Computed values

LDA on r²SCAN+rVV10 geometries predicts that a free-standing (001) film of 4 cation layers cut from α-PbO2-type (Pbcn) TiO2 (indexed on a 4.5 × 5.5 × 4.9 Å cell, bare) (remark: not checked against measurements; these methods wrongly put other TiO2 phases below rutile) has an energy relative to the bulk rutile (P42/mnm) phase of 520.7 meV per cation and an energy of the crystal that it was cut from relative to the bulk rutile (P42/mnm) phase of -28.2 meV per cation.